* reduced-density amorphous InGaZnO4 (ρ = 5.53 g cm⁻³), O atom (bonded to 2 In and 1 Zn; 3.02 Å from the defect) at an O vacancy (charge 0; the missing O was bonded to 2 In and 1 Ga; nearest metals In at 1.5 Å, In at 2.0 Å, Ga at 2.9 Å, Ga at 3.2 Å and In at 3.2 Å): LAK on r2SCAN geometries (remark: such values missed their lab check; a learned potential made the glass) nuclear quadrupole coupling constant C_Q of ¹⁷O 4.82 MHz